Simulation summary

Compound; Symmetry; System; Functional; Remark; Result
TaCrFe2Ir12; Pmm2; -; BEEF-vdW; not the ground state; net magnetic moment 0.48 μB/atom
GaNi₆Fe; P4/mmm, #123; point defect Va_Ga⁰, simulation box of 32 atoms; GAM; -; "density of states within about 0.4 eV of the Fermi level 0.918 states/eV per atom; spin polarisation near the Fermi level -59.24 %; net spin moment of the cell 24.62 μB; largest spin moment on one atom 3.089 μB"
Mn2AuN; R-3m; (11-20) surface, 5.7 Å film; WC; doubtful: it includes the strain energy of another functional's geometry; surface energy 2.01 J/m2
Cr₃Cu₂SbS₈; R3̄m, #166; point defect S_Cu⁰, relative to the pure elements, supercell of 28 atoms; r²SCAN+rVV10; doubtful: it includes the strain energy of another functional's geometry; formation energy 2.79 eV
GdCuOSe; P4/nmm; (100) surface, 7.8 Å film; PBEsol; -; surface energy 0.90 J/m2
Au₂Ca₄Sr; -; (001)-cut slab, ≈8-Å-thick layer with the outermost Ca substituted by Ba, indices in the ordered crystal's lattice basis; AM05; -; work function 0.70 eV
ZnNiPd₂Sc₄; R3̄m, #166; (112̄0) surface, 9.2 Å thick; HSE06; -; work function 3.46 eV
Cr₂V₃; I4/mmm, #139; (001) surface, 21.8 Å thick; optB86b-vdW; -; work function 4.16 eV
HgPd; P2₁3, #198; (001) surface, 13.0 Å thick; r²SCAN+D3(BJ)-ATM+SOC; -; work function 4.53 eV
Ca₄Sr₃Ba₂; C2/m, #12; (001) surface, 8.6 Å thick; r²SCAN+SOC; doubtful: it includes the strain energy of another functional's geometry; surface energy 0.42 J/m2
IrMgNaH₆; F4̄3m, #216; point defect Va_H⁰, relative to the pure elements, supercell of 36 atoms; PBEsol; -; formation energy 1.64 eV
MoTaHf₂Si₂; Pmn2₁, #31; point defect Va_Si⁰ (next to 5 Hf, 1 Mo and 3 Ta), simulation box of 24 atoms; r²SCAN+D3(BJ); -; density of states within about 0.4 eV of the Fermi level 0.428 states/eV per atom
Hg₂CdTe₃; Cc, #9; (010) surface, 6.9 Å thick; r2SCAN; -; ionization energy 5.15 eV
Tl₃SeF; P2₁/m, #11; -; PET-MAD-S 1.6 (machine-learned potential); -; volume 28.9 Å³/atom
FeKSSe; P2, #3; point defect Va_Se⁰, simulation box of 32 atoms; HISS; -; "calculated widest gap near the Fermi level 2.492 eV; calculated gap between filled and empty levels 2.492 eV; net spin moment of the cell 0.000 μB; largest spin moment on one atom 3.773 μB"
AlCu₂Y₃; P4/mmm, #123; (110) surface, 4.9 Å thick; r2SCAN; -; work function 3.21 eV
RhTa₂C; R3̄m, #166; point defect Nb_Ta, on 1 of 14 sublattice sites; r²SCAN+SOC; doubtful: it includes the strain energy of another functional's geometry; substitution energy 0.17 eV
L12 Ir₃V; -; (311) surface, 3.4 Å thick; HSE06; doubtful: it includes the strain energy of another functional's geometry; surface energy 3.44 J/m2
Ag₄Pd₄Mg; I4/mmm, #139; -; r2SCAN; -; density of states within about 0.4 eV of the Fermi level 0.357 states/eV per atom
AlGaIn₂As₄; Pm, #6; point defect Te_As (next to 1 Ga and 3 In), on 1 of 16 sublattice sites; r²SCAN+D3(BJ)-ATM; doubtful: it includes the strain energy of another functional's geometry; substitution energy 0.92 eV
PdCsCl₃; Ibam, #72; -; r²SCAN+rVV10; doubtful: it includes the strain energy of another functional's geometry; formation energy -1.36 eV/atom
SnFe₈; I4/mmm, #139; (001) surface, 3.6 Å thick; HSE06; -; "density of states within about 0.2 eV of the Fermi level 0.229 states/eV per atom; spin polarisation near the Fermi level -14.44 %; largest spin moment on one atom 3.194 μB"
Ca₂NH (calcium nitride hydride); R3̄m, #166; (112̄0) surface, 7.1 Å thick; HSE06; -; ionization energy 3.24 eV
AlIn₂Sc₃N₆; P2/m, #10; -; r²SCAN+D3(BJ)-ATM; -; formation energy -1.27 eV/atom